Simulation summary

Calculations on C2H6O2 (space group P212121) with r2SCAN+rVV10 yield a specific heat at constant volume at 298 K of 1.34 J/(g K). With r2SCAN+U+rVV10, we obtain for Cs2MoBrCl5 (space group I4mm) a specific heat at constant volume at 298 K of 0.345 J/(g K). Calculations on trigonal Rb₂Al₂Sb₂O₇ (space group #164) with r²SCAN yield a specific heat at constant volume at 298 K of 0.425 J/(g K). With r²SCAN, we obtain for monoclinic strontium metaborate (space group #14) a specific heat at constant volume at 298 K of 0.563 J/(g K). With r2SCAN+U, we obtain for monoclinic YVO₃ (space group #15) a specific heat at constant volume at 298 K of 0.517 J/(g K). With r2SCAN+rVV10, we obtain for K2ZnBr4 (space group P21) a specific heat at constant volume at 298 K of 0.367 J/(g K). Calculations on orthorhombic MgP₆N₁₂H₄ (space group #64) with r²SCAN yield a specific heat at constant volume at 298 K of 0.736 J/(g K). With r2SCAN+rVV10, we obtain for rhombohedral TlNdTe₂ (space group #166) a specific heat at constant volume at 298 K of 0.163 J/(g K). Calculations on MgCoGe2O6 (space group P-1) with r2SCAN+U yield a specific heat at constant volume at 298 K of 0.558 J/(g K). With r²SCAN, we obtain for tetragonal BaPb₂IF₅ (space group #129) a specific heat at constant volume at 298 K of 0.272 J/(g K). Calculations on Ca2Nb2O7 (space group P21) with r²SCAN yield a specific heat at constant volume at 298 K of 0.561 J/(g K). Calculations on triclinic Co(SO₄)F (space group #2) with r2SCAN+U yield a specific heat at constant volume at 298 K of 0.677 J/(g K). With r2SCAN+rVV10, we obtain for orthorhombic K₂PdSe₂ (space group #71) a specific heat at constant volume at 298 K of 0.351 J/(g K). With r2SCAN+U, we obtain for monoclinic BaMnP₂O₇ (space group #14) a specific heat at constant volume at 298 K of 0.506 J/(g K). With r²SCAN, we obtain for BaSi7P10 (space group P1) a specific heat at constant volume at 298 K of 0.571 J/(g K). With r²SCAN, we obtain for delafossite cuprous aluminate (space group #166) a specific heat at constant volume at 298 K of 0.571 J/(g K). With r²SCAN, we obtain for monoclinic gallium(III) oxide a specific heat at constant volume at 298 K of 0.486 J/(g K). With r2SCAN+U, we obtain for CeNbO4 (space group C2/c) a specific heat at constant volume at 298 K of 0.393 J/(g K). Calculations on orthorhombic vanadium pentafluoride (space group #19) with r2SCAN+rVV10 yield a specific heat at constant volume at 298 K of 0.793 J/(g K). Calculations on monoclinic nickel perrhenate (space group #12) with r2SCAN+U+rVV10 yield a specific heat at constant volume at 298 K of 0.357 J/(g K). Calculations on Li4TaN3 (space group Ibca) with r²SCAN yield a specific heat at constant volume at 298 K of 0.561 J/(g K). With r²SCAN, we obtain for monoclinic Nd₂MgRuO₆ (space group #14) a specific heat at constant volume at 298 K of 0.387 J/(g K). Calculations on NaAl(AsO4)F (space group C2/c) with r²SCAN yield a specific heat at constant volume at 298 K of 0.688 J/(g K). With r²SCAN, we obtain for tetragonal Pb₂OF₂ (space group #137) a specific heat at constant volume at 298 K of 0.245 J/(g K). Calculations on triclinic Ba₂UO₂(PO₄)₂ (space group #2) with r²SCAN yield a specific heat at constant volume at 298 K of 0.361 J/(g K). With r²SCAN, we obtain for trigonal thallium pyrovanadate (space group #164) a specific heat at constant volume at 298 K of 0.256 J/(g K). With r²SCAN, we obtain for orthorhombic CaLuO(BO₃) (space group #62) a specific heat at constant volume at 298 K of 0.420 J/(g K). Calculations on orthorhombic PrBS₃ (space group #33) with r²SCAN yield a specific heat at constant volume at 298 K of 0.411 J/(g K). With r2SCAN+rVV10, we obtain for Y2MgTe4 (space group C2/m) a specific heat at constant volume at 298 K of 0.237 J/(g K). Calculations on hexagonal Er₃BeCrS₇ (space group #173) with r²SCAN yield a specific heat at constant volume at 298 K of 0.336 J/(g K). With r²SCAN, we obtain for Y3MgAlS7 (space group P63) a specific heat at constant volume at 298 K of 0.493 J/(g K). With r2SCAN+U, we obtain for monoclinic vanadium dioxide (space group #12) a specific heat at constant volume at 298 K of 0.648 J/(g K).